Computed values

GaSn7Ge8 [Cm] (close pair) was studied in GGA-PBEsol (remark: doubtful), where its average DOS within approximately ±0.4 eV of the Fermi level equals 0.190 states/eV per atom and its pair interaction energy (negative = attractive) equals 0.312 eV.
rutile VO2 [P42/mnm] was studied in GGA-PBE, where its average DOS within approximately ±0.4 eV of the Fermi level equals 0.541 states/eV per atom, its electron spin polarization in an energy window around EF equals 85.02 % and its largest atomic spin magnetic moment equals 0.833 μ_B.
Within GGA-PBE, a P_S center (next to 1 Nb and 2 W) in a sheet of NbWS4 (doped with 12.5% phosphorus) is found to have an average DOS within approximately ±0.4 eV of the Fermi level of 0.538 states/eV per atom.
Zn substituting for Ni (site 5 of 8) in Ni8GeSi3 [Pm] (1 in 16) was studied in r2SCAN+rVV10, where its average DOS within approximately ±0.4 eV of the Fermi level equals 0.406 states/eV per atom.
Within GGA-PBE, rock salt LaO is found to have an average DOS within approximately ±0.4 eV of the Fermi level of 0.461 states/eV per atom.
Within GGA-PBE, RuNiAl2 [P4/mmm] is found to have an average DOS within approximately ±0.4 eV of the Fermi level of 0.375 states/eV per atom.
Within optB88-vdW, a Sc_Ta center in HfTaC2 [R-3m] (doped with 25% scandium) is found to have an average DOS within approximately ±0.4 eV of the Fermi level of 0.205 states/eV per atom.
A Sn_Al center (site 2 of 2) in Al3In [I4/mmm] (1/24 substitution) was studied in rev-vdW-DF2, where its average DOS within approximately ±0.4 eV of the Fermi level equals 0.458 states/eV per atom.